Computed values

Q: What does RPBE give for O diffusion along the Rh(111)/N-terminated TiN(111) coincidence interface (matched at 16:13 surface cells, rotated by 13.9°, TiN strained by -0.4% and -0.4%) (remark: the same calculation in r2SCAN missed its lab check; an idealized interface)?
A: The substitutional O energy relative to the most stable O site there is 0.00 eV.

Q: What does r²SCAN give for O transport along the Σ9 (221) symmetric [1-10]-tilt grain boundary in face-centered cubic Ir (remark: this method missed its lab check)?
A: The substitutional O energy relative to the most stable O site there is 0.00 eV and the interstitial O energy relative to the most stable O site there is 0.10 eV.